Task: estimate the one-shot HSE06 on r²SCAN+rVV10 orbitals and geometries result for a freestanding (110)-oriented monoclinic HfO2 (P21/c) thin film with a thickness of 8 cation layers (NH3 uptake: 3 per 38 Å² per face) (remark: not checked against measurements; some molecules are loosely bound and turn easily; sensitive to the arrangement of H; the k-mesh can miss a band edge).
Answer: ionisation energy (mean of both faces) 6.11 eV, electron affinity (mean of both faces) 0.76 eV and calculated band gap (counting any surface states) 5.35 eV